First-principles data

Ti replacing Si at the coincidence heterointerface of the tetragonal polymorph of MoSi2, (110) face, and the Ta-terminated (0001) face of WC-prototype TaN, solute coverage 1 atom per 0.71 nm², 4:9 coincidence cell, 0.1° rotation, TaN strained 2.8% and 2.5% by RPBE (remark: not checked against measurements; an idealized interface, with no sites tried inside the TaN) → ΔE_seg for the lowest-energy segregation site, bulk MoSi2 substitutional reference (negative = attractive) -1.03 eV